| crystal | symmetry | system | method | result |
|---|---|---|---|---|
| Al5AsN2P2 | R3m, #160 | uniaxial [1-100] strain of -3% | r2SCAN+rVV10 | density of states within about 0.2 eV of the Fermi level 0.040 states/eV per atom; energy relative to the unstrained cell 6.431 meV/atom; uniaxial stress, positive in tension -4.191 GPa |
| Ni3GaSi2 | P6/mmm | - | HSE06 | density of states within about 0.2 eV of the Fermi level 0.204 states/eV per atom |
| ordered Hf1.5Ti0.5Rh | P4mm, #99 | (001) biaxial strain, ε = -0.75% | LDA+SOC | density of states within about 0.2 eV of the Fermi level 0.702 states/eV per atom |
| AgRu3Ti4 | Pmmm, #47 | - | MS0 | density of states within about 0.2 eV of the Fermi level 0.652 states/eV per atom |
| CuGeZr2 | P4/mmm, #123 | - | HSE06 | density of states within about 0.2 eV of the Fermi level 0.577 states/eV per atom; mean Fermi velocity 3.636 10⁵ m/s |
| Pt | Cmcm | - | LDA (VWN) | density of states within about 0.2 eV of the Fermi level 1.775 states/eV per atom; mean Fermi velocity 3.954 10⁵ m/s |
| BaCa2MgO | P4/mmm, #123 | - | OFR2 | density of states within about 0.2 eV of the Fermi level 0.521 states/eV per atom |
| AlIn2LaZn | I-4m2, #119 | in the MgLaZnIn2 lattice | PBEsol+D3(BJ) | density of states within about 0.2 eV of the Fermi level 0.447 states/eV per atom |
| Mg2Sn2Sr | I4/mmm, #139 | [110] axis strained by +2.4%, remaining dimensions unchanged | r2SCAN-L | density of states within about 0.2 eV of the Fermi level 0.292 states/eV per atom; energy relative to the unstrained cell 2.231 meV/atom; uniaxial stress, positive in tension 1.430 GPa |
| NbRuCu4 | F-43m | - | r2SCAN | density of states within about 0.2 eV of the Fermi level 0.564 states/eV per atom |
| InN2Ti4Zn | P-6m2, #187 | uniaxial [1-100] strain of -1% | PBEsol | density of states within about 0.2 eV of the Fermi level 0.476 states/eV per atom; energy relative to the unstrained cell 0.980 meV/atom; uniaxial stress, positive in tension -2.353 GPa |
| TaWGeSi3 | P4mm | - | HSE06 | density of states within about 0.2 eV of the Fermi level 0.181 states/eV per atom |
| GaTi2Zn | I4/mmm, #139 | - | HSE12 | density of states within about 0.2 eV of the Fermi level 0.526 states/eV per atom; mean Fermi velocity 4.477 10⁵ m/s |
| B2Co3Y | P6/mmm, #191 | at 15 gigapascals | TM | density of states within about 0.2 eV of the Fermi level 0.505 states/eV per atom |
| HgLaSi | P63/mmc, #194 | - | MVS | density of states within about 0.2 eV of the Fermi level 0.676 states/eV per atom |
| MnPbRhTi | F-43m, #216 | - | r2SCAN | density of states within about 0.2 eV of the Fermi level 0.157 states/eV per atom; mean Fermi velocity 1.714 10⁵ m/s |